Simulation summary

We ran r2SCAN+rVV10 on TiCl$_4$ on the clean rutile TiO$_2$(110) surface (undissociated, 0.87 molecules/nm²) (remark: at best metastable, as a reacted form is lower in r2SCAN+rVV10) and found that its net Bader charge on the adsorbate is 0.04 e and its vacuum level shift on adsorption is -0.57 eV.
We ran r2SCAN-D4//ωB97X-D3(BJ) on the gas-phase dissociative ionization e⁻ + AlMeBr → AlBr + CH3⁺ + 2 e⁻ (remark: not checked against measurements) and found that its thermochemical threshold energy at 0 K is 11.76 eV.